Compound, Symmetry, Case, Method, Remark, Result
bare silicon (100) with p(2×2) dimer buckling, -, "one impact of a neutral 25 eV Br atom, normal incidence, impact line 1.79 Å from a top Si atom and 0.84 Å from another Si atom 1.4 Å below the top, slab at 0 K, at peak force on the projectile", r2SCAN meta-GGA, "not checked against measurements; one trajectory, not a mean", potential energy referenced to the undisturbed surface and a distant projectile 1.65 eV
InSb (space group F-43m) doped with 9.0×10²⁰ cm⁻³ Ge occupying 6.25% of the In sublattice, -, "neutral dopants in a periodic supercell, lattice constants fixed at the undoped r2SCAN+rVV10 values, without SOC", LAK on r²SCAN geometries, not checked against measurements; its carriers are neither clearly free nor bound, "ΔE_VBM (doped minus undoped, host cores aligned) -0.059 eV; unfolded weight at the valence band edge E_v 98 %; percentage contribution of germanium to the valence band maximum (VBM) 0.7 %; exchange splitting of the valence band maximum (minority minus majority spin) 0.006 eV"
Zr-O bond breaking by H3PO4(aq) in ZrO2 modeled as a ZrF3-OZr(OH)3 cluster, -, "3 further explicit waters, etchant at 1 mol/L, a second alternative to the lowest path found, a path on which the metal first binds the new group", r²SCAN-D4/SMD//B3LYP-D4, "this method missed its lab check; the metal has fewer neighbors than in many solids, so may react far more easily than its film; the metal may hold too few waters; ωB97M-V's barriers on metals are below measured ones; forms with a further bridge, which can be much lower, were left out", Gibbs free energy of activation ΔG‡ at 25 °C for the greatest climb from the reactants or any previously reached minimum 39.0 kJ/mol
O-site F dopant in amorphous InGaZnO (In/Ga/Zn = 1/3/6), -, "O site, original bond lengths 1.87 Å (Ga) and 1.97, 2.05, 2.05 Å (Zn)", HISS, a learned potential made the glass; not checked against measurements; one site in one model; includes a lasting rearrangement of the glass, "Fermi level, counted upwards from the conduction band minimum, at which the ion takes two electrons and parts into a neutral O vacancy and a distant ion (charge +1) 0.22 eV"
step from cyclo[CCH2CHCHCCH2CHCH]* and O* (initial state) to cyclo[CCH2CHCHCCHCHCH]* and OH* (final state) on the Rh(100) facet, -, -, r²SCAN+rVV10//rev-vdW-DF2, "the same calculation in rev-vdW-DF2 missed its lab check; a lower path, on which other bonds change too, may exist", barrier height from the separately adsorbed reactants 1.14 eV
the aqueous cleavage of the Si-F bond of Si(SiH3)3-F (a cluster model of silicon after a halogen's etch) by water, -, "2 further explicit waters, in pure water, associative path", ωB97M-V/SMD//B3LYP-D4, this method missed its lab check, electronic energy of the post-reaction complex with respect to the separated reactants -16.7 kJ/mol
4H-SiC, #186, "Be_Si-S_C pair, lowest-energy structure taken separately for each charge", r2SCAN meta-GGA, not checked against measurements, "algebraically smallest eigenvalue of P_ij, the elastic dipole tensor, in the 0 charge state (positive if the crystal expands) 8.9 eV; middle principal value of the elastic dipole tensor P_ij at q = 0 (positive = expands the crystal) 9.9 eV; largest principal value of the elastic dipole tensor in charge state 0 (positive for lattice expansion) 10.0 eV"
Ru(0001) covered by a quarter monolayer of hcp-hollow O in a (2×2) structure, -, "band of the C-H stretch of CH3 bonded to Al and Ru (the lower in wavenumber of 2 such; one mode per cell) at the reacting site after the step AlMe3 → AlMe2* + Me*, lateral cell size 1.0 nm²", r²SCAN+rVV10, the product may have lower forms, average length of the stretching bonds 1.106 Å; Cartesian interatomic force constant along the bond 25.8 eV/Å²
cubic C, #227, "Rh_C defect, charge 0, spin 1/2, about C3v symmetry, nucleus: C with 4 C at 1.52 to 1.55 Å, 2.26 Å from the atom with the most spin, mean of 3 alike", HSE06 hybrid DFT, -, A(¹³C) principal value (smallest in magnitude) 35.1 MHz; principal ¹³C hyperfine coupling constant of intermediate magnitude 35.2 MHz; largest-magnitude principal value of the ¹³C hyperfine tensor 44.4 MHz; core spin-polarisation contribution to the ¹³C Fermi contact term -2.35 MHz
N vacancy near the interface of SiO2 deposited on the polar faces of Al0.25Ga0.75N, -, "3.2 Å into the Al0.25Ga0.75N from interface 2, the N face, (000-1), of Al0.25Ga0.75N against SiO2, at a site bonded to 2 Al + 2 Ga, Fermi level at the VBM of Al0.25Ga0.75N, against N2 molecules", r2SCAN meta-GGA, one site in one model; not checked against measurements, "ΔE_f, charge state -1 7.70 eV"
"Au(100) surface carrying 8.9 adsorbed fluorine atoms per nm², with no termination before adsorption", -, lateral cell area of 1.34 nm², r²SCAN+rVV10, "a rebuilt layer, which a real surface needn't reach", back bonds broken per computational cell 18
isolated Co adatom on Cu(111) covered with 0.25 ML of C, -, -, transition-state theory on PBEsol with r²SCAN+rVV10's prefactor, "not checked against measurements; the adatom is metastable, as it's lower once it enters or rearranges the surface; functionals disagree on its spin; the added element's arrangement is assumed", "surface-diffusion hop rate per path, lowest-barrier direction, 25 °C 2.3e-26 s⁻¹; surface-diffusion hop rate per path, lowest-barrier direction, 100 °C 1.3e-18 s⁻¹; surface-diffusion hop rate per path, lowest-barrier direction, 250 °C 8.5e-10 s⁻¹; surface-diffusion hop rate per path, lowest-barrier direction, 400 °C 6.7e-05 s⁻¹"
"bare CoSi2(111), ending in a Si-Co-Si trilayer", -, "ordered monolayer of the amine C4H11N (R-NH2 → RNH2*, R = butyl), molecular coverage 3.28 nm⁻², 2 per periodic cell", optB88-vdW on rev-vdW-DF2 geometries, this kind of calculation missed its lab check; such changes were mostly too negative; noisy by about 0.05 eV; not every molecule is bonded to the surface, ΔΦ -2.15 eV
the aqueous equilibrium [TiO(H2O)5]²⁺ + C10H16N2O8 ⇌ [Ti(C10H14N2O8)(H2O)2]²⁺ + 4 H2O, -, "ligand, in any protonation state: ethylenediaminetetraacetate", LC-ωPBE-D3(BJ)/SMD//B3LYP-D4 with no outer waters, "not checked against measurements, and ωB97M-V/SMD's mean absolute error on binding constants is 9.3 log units", log K value for the reaction at 25 °C 8.0
ferroelectric orthorhombic (Pca2_1) ZrO2 with 3.12% uncompensated oxygen vacancies (per O site), -, "(111) film, in-plane strain 0% (biaxial), Zr32O62 cell, uniform P → −P via Pbcm, O ions crossing cation planes", r²SCAN+rVV10, -, transition-state cell volume normalised by the number of cation sites 33.04 Å3; calculated band gap (at the transition state) 1.91 eV
unmodified niobium (110), -, "ordered monolayer of the carboxylic acid C19H38O2 (R-COOH → RCOO* + ½ H2, R = octadecyl), molecular coverage 5.21 nm⁻², 2 per periodic cell", rev-vdW-DF2, "a carboxylate has bent over, and binds through its carbon too", total number of gauche linkages in the tails 0 per cell; mean count of surface attachment bonds 8.5 per molecule; average adsorbate–substrate bond length d(O–Nb) 2.27 Å; average adsorbate–substrate bond length d(C–Nb) 2.50 Å
orthorhombic Mo2C, #60, "ζ-Fe2N type, a < c < b, (010)[001] shear, other stresses relaxed", r2SCAN meta-GGA, past the first instability in r2SCAN, lowest q = 0 optic-mode frequency at shear strain γ = 21% (negative for an unstable mode) 2.54 THz
zinc-blende SiGe, #216, "Ga_Si-O_i pair, an ordered alloy, charge -1, Cs symmetry, local vibrational mode: the 3rd highest of 3, in a phonon gap", PBEsol at r²SCAN's lattice, "its lab check passed, but had no case like this", "harmonic vibrational frequency (64-site supercell, single k-point) 245 cm^-1"
the reaction cyclo[C(CH2CH3)(SiI2)CHCHCHCH]* → (EtCp)* + SiI2* on Ni/Si-terminated NiSi(010) (axes b < a < c), -, -, harmonic transition-state theory on rev-vdW-DF2, "this method missed its lab check on barriers; a lower path, on which other bonds change too, may exist; only an estimate, as no saddle converged", "log10 k_fwd (s⁻¹) at 200 °C 1.0; log10 k_fwd (s⁻¹) at 300 °C 3.3; log10 k_fwd (s⁻¹) at 400 °C 4.9; 300 °C reverse rate constant per site at unit coverages, log10(k/s⁻¹) -0.9"
transition state of the gas-phase silylation Hf(N(CH3)2)3Cp + SiH4 → Hf(N(CH3)2)2(SiH3)Cp + HN(CH3)2, -, singlet reaction channel, ωB97X-D3(BJ), -, d(H–N) of the forming bond 1.10 Å; forming-bond H-N Mayer BO 0.65
a-InGaO (In:Ga = 3:1), -, "In atom (bonded to 5 O; to 6 O without the defect; 2.51 Å from the defect) at an O vacancy (charge +2; the missing O was bonded to 2 In and 1 Ga; nearest metals Ga at 2.0 Å, In at 2.5 Å, In at 3.0 Å, In at 3.2 Å and Ga at 3.4 Å)", LAK on r²SCAN geometries, "such values missed their lab check, which had only other elements; a learned potential made the glass; includes a lasting rearrangement of the glass", ¹¹⁵In quadrupolar coupling constant C_Q -278 MHz
initially clean α-Al2O3(1-102) surface after adsorption of 8.2 HBr molecules per nm², -, lateral cell area of 1.22 nm², r²SCAN+rVV10, "a rebuilt layer, which a real surface needn't reach; from a provisional projection", "mean Br-Al ICOHP for added bromine bonded to 1 Al -5.96 eV; ICOBI bond index of the Br–Al bonds, averaged over added Br with Al coordination number 1 0.77"
hydroxylated (101) face of α-cristobalite SiO2 with 4.9 OH nm⁻² present as single silanols, -, "band of the antisymmetric C-H stretch of CH3 bonded to O (2 modes per cell) at the reacting site after the step O-H* + SiMe3(OMe) → O-SiMe2(OMe)* + CH4, lateral cell size 1.6 nm²", r²SCAN+rVV10, such values missed their lab check in r2SCAN+rVV10; the product may have lower forms, harmonic wavenumber of the lowest mode in the band 3087 cm^-1; harmonic wavenumber of the highest mode in the band 3109 cm^-1; harmonic infrared absorption frequency for surface-normal polarisation 3104 cm^-1; harmonic wavenumber for an electric field parallel to the surface 3092 cm^-1
hexagonal La2O3(0001) hydroxylated to 10.0 OH groups/nm², -, "O atom (in C2H3O2; bonded to C, and to 2 La of the surface; accepting an H bond from O) of the adsorbed product of the step OH* + AcOH → OAc* + H2O, 0.83 nm⁻² coverage", r²SCAN on r²SCAN+rVV10 geometries, "one of several forms of this termination; the surface is metastable, as it has a lower form; the product may have lower forms", initial-state Bader charge of O (no core hole) -1.31 e